Calculated properties

ZnLi$_{3}$ (I4/mmm, no. 139), in the Pd$_{3}$Zn lattice
functional: PBEsol
lowest ω$_{opt}$(Γ) (< 0 if imaginary): 193.9 cm-1